{"formula": "monoclinic ordered MoS0.25Se1.75", "sg": "No. 8", "case": "+0.8% uniaxial strain along [010]", "xc": "PBE+D3(BJ)", "longest S bond length in the first coordination shell [angstrom]": 2.414, "avg. transverse strain εT [%]": -0.151}
{"formula": "orthorhombic ordered W0.75Mo0.25SSe", "sg": "No. 25", "case": "at 2 GPa", "xc": "rev-vdW-DF2", "longest S bond length in the first coordination shell [angstrom]": 2.426, "dilatation ΔV/V [%]": -3.767}
{"formula": "monoclinic ordered MoS0.5SeTe0.5", "sg": "No. 6", "case": "-1% uniaxial strain along [010]", "xc": "r2SCAN+D3(BJ)", "longest S bond length in the first coordination shell [angstrom]": 2.432, "avg. transverse strain εT [%]": 0.201}
{"formula": "monoclinic Co2OSSb2", "sg": "No. 6", "case": "-1.5% biaxial strain in the (010) plane", "xc": "GGA-PBE", "longest S bond length in the first coordination shell [angstrom]": 2.467, "strain perpendicular to the (010) plane [%]": 1.359}